Computed values

CsScS2 in R3m, (11-20) surface, 17.2 Å film by HSE06 → calculated band gap 2.8 eV
Ag4Zn4Al3GaTe12 in P1 by r²SCAN+D4+SOC → calculated band gap 0.8 eV